Calculated properties

| crystal | space group | theory | remark | result |
|---|---|---|---|---|
| PtAu | R-3m | LDA | doubtful: it includes the strain energy of another functional's geometry | energy relative to the Pm structure -32.85 meV/atom |
| Ca1 O9 Pb2 Ti3 | P4mm | GGA-PBEsol | - | hole mass (harmonic mean over directions) 0.673 m_e |